## Sr2AgCuAs2 [P-6m2]
r2SCAN0 results
calculated minimum direct band gap: 1.541 eV

## magnesium mercury telluride (Mg2Hg5Te7) [R3m, no. 160]
HISS results
calculated minimum direct band gap: 0.618 eV